DFT results

When KSn2(PO4)3 (R-3) is calculated with DFT (r2SCAN), the O c-axis RMS displacement at 298 K is 0.101 Å and the square root of the mean-square displacement (MSD) of O along an axis normal to c at 298 K is 0.101 Å.
When monoclinic Ba2YAlO5 (P21/c) (at 600 K) is calculated with DFT (r2SCAN), the lattice contribution to the thermal conductivity parallel to a is 1.2 W/m·K, the b-axis lattice thermal conductivity is 1.4 W/m·K and the κ_L along c is 1.1 W/m·K.